r²SCAN predicts that AgAl2Cu2Rh3 (No. 47) has an elastic Debye temperature θD of 407.1 K.
GGA-PBEsol predicts that YSc2In2N5 (C2/c) (remark: doubtful) has a hole effective mass (harmonic mean over directions) of 0.864 m₀.
GGA-PBEsol gives IrLi2Mg (No. 216) an electronic density of states near the Fermi level (within about 0.2 eV) of 0.332 states/eV per atom, a Voigt–Reuss–Hill shear modulus of 25.29 GPa, a VRH Young's modulus of 67.62 GPa, an energy per atom referenced to the I4/mmm structure of -40.90 meV/atom and a Voigt-Reuss-Hill Poisson ratio ν_VRH of 0.337.
HSE12 gives Ge3SiSn6 (No. 44) an electronic density of states near the Fermi level (within about 0.2 eV) of 0.020 states/eV per atom.